Simulation summary

compound & symmetry & case & method & remark & formation energy [eV] \\
\hline
ordered W₀.₅Mo₀.₅S₂ & P6̄m2, No. 187 & neutral W_{S} (next to 3 Mo), 24-atom cell, from the pure elements & LDA & doubtful: it includes the strain energy of another functional's geometry & 6.9 \\